- Zr$_6$RuTeSe (P$\bar{6}$, #174): vdW-DF-cx (remark: doubtful: it includes the strain energy of another functional's geometry) formation energy -0.69 eV/atom
- BaSeP$_2$O$_8$ (C2/m, #12), (001) in-plane biaxial strain of -4.5%, no out-of-plane cell relaxation: BLYP+D3 calculated band gap 2.91 eV
- BiSb2Te3 (P-3m1): DFT (PBEsol) calculated band gap 0.00 eV
- P2TeSeS (C2/m): r2SCAN+D3(BJ) hole mass (harmonic mean over directions) 0.424 m_e